crystal & symmetry & system & method & result \\
\hline
Ag2LiSi & Fm-3m, #225 & constrained to the LiCu2Si lattice & WC & DOS within ~0.2 eV of EF 0.193 states/eV per atom; ⟨vF⟩ 12.44 10⁵ m/s \\
RhIrRuTa & Pmmm, #47 & - & LAK & DOS within ~0.2 eV of EF 0.683 states/eV per atom; ⟨vF⟩ 4.847 10⁵ m/s \\
GaAg3Ba2 & Pmm2, #25 & - & r²SCAN & DOS within ~0.2 eV of EF 0.613 states/eV per atom \\
RuV2Ti & F-43m, #216 & pressurized to 9 GPa & MS2 & DOS within ~0.2 eV of EF 1.104 states/eV per atom; ⟨vF⟩ 3.932 10⁵ m/s \\
Lu2Rh3Ge & R-3m & - & OFR2 & DOS within ~0.2 eV of EF 0.566 states/eV per atom \\
Ag2Sb & C2/c & - & LDA & DOS within ~0.2 eV of EF 0.446 states/eV per atom \\
AlNbTi & P63/mmc, #194 & - & WC & DOS within ~0.2 eV of EF 0.465 states/eV per atom \\
Al3MoY2 & R-3m, #166 & - & LDA & DOS within ~0.2 eV of EF 0.789 states/eV per atom \\